Simulation summary

Sr3Ir(CN)3 (space group P63/m); HSE06; calculated band gap: 1.59 eV
CeRu₂Si₂ (space group I4/mmm, No. 139); PBEsol; lowest plasma frequency of any direction: 1.89 eV; highest plasma frequency of any direction: 2.43 eV; root-mean-square Fermi velocity: 1.64 10⁵ m/s; resistivity times mean free path: 20.8 10⁻¹⁶ Ω m²; resistivity times mean free path, along the best axis: 16.2 10⁻¹⁶ Ω m²; resistivity times mean free path, along the worst axis: 24.3 10⁻¹⁶ Ω m²